Simulation summary

Compound & Space group & System & Method & Result \\
\hline
orthorhombic Mo2PtAg & Pmm2 & [010] axis strained uniaxially by -2.4% & DFT (LDA) & density of states N(E) averaged over approximately EF ± 0.2 eV 0.556 states/eV per atom; E_strain 11.81 meV atom⁻¹; σ_uniaxial (tensile > 0) -10.47 GPa \\
monoclinic ordered Sn0.5Si0.5O2 & P21 & +1.6% biaxial strain in (100), no Poisson relaxation & DFT-PBE & mean distance to the closest neighbouring atom 1.745 angstrom; d_min(Si–first shell) 1.630 angstrom; first-shell Si bond distance (max.) 1.641 angstrom \\